Calculated properties

With r²SCAN+U, we obtain for MnCrVO6 [Pc] a net spin moment of 0.00 μB/atom.
With r²SCAN+U+rVV10, we obtain for PbMnZrO5 [P4/nmm, tetragonal] a calculated minimum vertical gap between the valence and conduction bands of 0.93 eV.
Calculations on V2P [P-62m, hexagonal] with r²SCAN yield a formation energy of -0.85 eV/atom.
With r²SCAN, we obtain for TaCo3Ru4 [P-6m2] a shear modulus of elasticity of 108 GPa and a Young modulus of 281 GPa.